Calculated properties

Na2Si2O5 with an amorphous structure, reaction Si-O + HF → Si-F + H-O of one molecule with one Si-O bond, attack at the Si of one SiO4 unit, 1.67 Å bond taken as typical, leaving O shared by 2 Si with a bridging angle of 128° by transition-state theory on r²SCAN+rVV10 (remark: not checked against measurements; a learned potential made the glass; other bonds change too; the search is unsure in glasses with a metal; the highest of 2 saddles; rough, as the saddle's unstable mode wasn't resolved; no tunnelling or back reaction) -> log₁₀ of the pseudo-first-order rate constant per bond in s⁻¹, in equilibrium with gas at 1 bar and 400 °C 0.1, log₁₀ of the pseudo-first-order rate constant per bond in s⁻¹, in equilibrium with gas at 1 bar and 900 °C 2.8
InGaZnO4 with an amorphous structure, reaction Zn-O + NH3 → Zn-NH2 + H-O of one molecule with one Zn-O bond, at one 1.95 Å bond picked for a low transition state and for a low product, with the attacked Zn bonded to 4 O, and the leaving O to 2 Zn, 1 Ga and 1 In at angles of 90°, 104° and 157° to the bond by transition-state theory on r²SCAN+rVV10 (remark: not checked against measurements; a learned potential made the glass; other bonds change too; the search is unsure in glasses with a metal; rough, as the saddle's unstable mode wasn't resolved; the attacked bond doesn't fully break; a higher saddle may lie on the way; no tunnelling or back reaction) -> log₁₀ of the pseudo-first-order rate constant per bond in s⁻¹, in equilibrium with gas at 1 bar and 400 °C 4.2, log₁₀ of the pseudo-first-order rate constant per bond in s⁻¹, in equilibrium with gas at 1 bar and 900 °C 4.6
Al3O3N with an amorphous structure, reaction Al-N + H2 → Al-H + H-N of one molecule with one Al-N bond, one typical bond, r(Al–N) = 1.85 Å, CN(attacked Al) = 2 O + 2 N, CN(leaving N) = 4 Al, θ at N = 85°, 107°, 125° relative to the bond by transition-state theory on r²SCAN+rVV10 (remark: not checked against measurements; a learned potential made the glass; other bonds change too; the search is unsure in glasses with a metal; the attacked bond doesn't fully break; no tunnelling or back reaction) -> log₁₀ of the pseudo-first-order rate constant per bond in s⁻¹, in equilibrium with gas at 1 bar and 400 °C -13.8, log₁₀ of the pseudo-first-order rate constant per bond in s⁻¹, in equilibrium with gas at 1 bar and 900 °C -5.2
ZnSnO3 with an amorphous structure, reaction Zn-O + H2O → Zn-OH + H-O of one molecule with one Zn-O bond, for a single typical 1.99 Å bond, target Zn 4-fold coordinated by O, leaving O 4-fold by Zn at 90°, 109° and 113° to the bond by transition-state theory on r²SCAN+rVV10 (remark: not checked against measurements; a learned potential made the glass; other bonds change too; the search is unsure in glasses with a metal; rough, as the saddle's unstable mode wasn't resolved; the energy may include a settling of the glass; no tunnelling or back reaction) -> log₁₀ of the pseudo-first-order rate constant per bond in s⁻¹, in equilibrium with gas at 1 bar and 400 °C -8.3, log₁₀ of the pseudo-first-order rate constant per bond in s⁻¹, in equilibrium with gas at 1 bar and 900 °C -2.9
amorphous Si:H at 10 at.% H concentration (cell composition H12Si108), reaction Si-H + NH3 → Si-NH2 + H2 of one molecule with one Si-H bond, a single Si–H bond, 1.51 Å, chosen for a low product, whose attacked Si has 1 H and 3 Si nearest neighbours and whose leaving H has 1 Si by transition-state theory on r²SCAN+rVV10 (remark: not checked against measurements; a learned potential made the glass; some cells of the glass have a lower form; may be several orders of magnitude too high; the highest of 2 saddles; no tunnelling or back reaction) -> log₁₀ of the pseudo-first-order rate constant per bond in s⁻¹, in equilibrium with gas at 1 bar and 25 °C -6.8
GeSe with an amorphous structure, reaction Ge-Se + H2O → Ge-OH + H-Se of one molecule with one Ge-Se bond, for a representative 2.37 Å Ge–Se bond, attacked Ge coordinated by 2 Se and 2 Ge, leaving Se by 2 Ge, Ge–Se–Ge angle 107° by transition-state theory on r²SCAN+rVV10 (remark: not checked against measurements; a learned potential made the glass; other bonds change too; may be several orders of magnitude too high; the highest of 2 saddles; no tunnelling or back reaction) -> log₁₀ of the pseudo-first-order rate constant per bond in s⁻¹, in equilibrium with gas at 1 bar and 25 °C -20.3
Hf2Si2O5N2 with an amorphous structure, reaction Si-N + HBr → Si-Br + H-N of one molecule with one Si-N bond, for a single 1.78 Å bond selected for its low transition-state energy, attacked Si coordinated by 2 O and 2 N, leaving N by 1 Si and 3 Hf at 98°, 112° and 136° to that bond by transition-state theory on r²SCAN+rVV10 (remark: not checked against measurements; a learned potential made the glass; other bonds change too; the search is unsure in glasses with a metal; the highest of 2 saddles; rough, as the saddle's unstable mode wasn't resolved; a higher saddle may lie on the way; no tunnelling or back reaction) -> log₁₀ of the pseudo-first-order rate constant per bond in s⁻¹, in equilibrium with gas at 1 bar and 400 °C -11.0, log₁₀ of the pseudo-first-order rate constant per bond in s⁻¹, in equilibrium with gas at 1 bar and 900 °C -4.2